formula; symmetry; theory; remark; result
Sc3MgO; P63/mmc; r2SCAN; the magnetic order is undecided; magnetization M 0.02 μB/atom
Hf3Ti3Ge2B; P-62m; r2SCAN; -; "theoretical density 9.33 g/cc; energy relative to competing phases -4 meV atom⁻¹; E_coh per atom 5.93 eV per atom; N(EF) 0.47 per eV per atom"